Formula & System & Method & Remark & Result \\
\hline
hydroxylated (101) face of α-cristobalite SiO$_{2}$ with 4.9 OH nm⁻² present as single silanols & band of the S-H stretch of SH bonded to Mo (one mode per cell) at the reacting site after the step O-MoCl4* + H2S → O-MoCl3(SH)* + HCl (earlier: MoCl5 binds at O-H and loses Cl as HCl), 1.6 nm² cell & r2SCAN+rVV10 & such values missed their lab check in r2SCAN+rVV10; the product may have lower forms & harmonic vibrational wavenumber ν̃ 2616 cm⁻¹; band position with Morse anharmonic correction 2509 cm⁻¹; vibrational wavenumber in the harmonic approximation with hydrogen exchanged for deuterium 1878 cm⁻¹ \\
hydroxylated (-111) surface of monoclinic HfO$_{2}$ with 2.3 terminal OH/nm² and 2.3 bridging OH/nm² & band of the Hf-O stretch of OH bonded to two Hf (one mode per cell) at the reacting site before the step O-MoF5* + H2O → O-MoF4(OH)* + HF (earlier: MoF6 binds at O-H and loses F as HF), 1.3 nm² cell & rev-vdW-DF2 & such values missed their lab check in r2SCAN+rVV10; other bonds also changed, which the equation doesn't show; less sure, as it couples to atoms that were held & harmonic vibrational wavenumber ν̃ 518 cm⁻¹ \\